DFT results

compound, symmetry, method, result
Y6MgIn, P4/mmm, DFT-r2SCAN, resistivity–mean free path product along the worst axis 31.6 ×10⁻¹⁶ Ω m²; current spin polarisation P 17 %
YSn2, Cmmm, DFT-r2SCAN, resistivity–mean free path product along the worst axis 23.9 ×10⁻¹⁶ Ω m²
Tm3Sb, P42/n, r2SCAN+rVV10, resistivity–mean free path product along the worst axis 62.8 ×10⁻¹⁶ Ω m²; current spin polarisation P -35 %
YPd2In, P63/mmc, DFT-r2SCAN, resistivity–mean free path product along the worst axis 17.5 ×10⁻¹⁶ Ω m²
Pt4Cu5Ag, Pmmm, DFT-r2SCAN, resistivity–mean free path product along the worst axis 14.1 ×10⁻¹⁶ Ω m²
La3YIn12, P4/mmm, DFT-r2SCAN, resistivity–mean free path product along the worst axis 13.9 ×10⁻¹⁶ Ω m²
Sr2Bi3, Pnna, r2SCAN+rVV10, resistivity–mean free path product along the worst axis 137 ×10⁻¹⁶ Ω m²
Hf2CrAl, P4/mmm, DFT-r2SCAN, resistivity–mean free path product along the worst axis 24.5 ×10⁻¹⁶ Ω m²; current spin polarisation P -23 %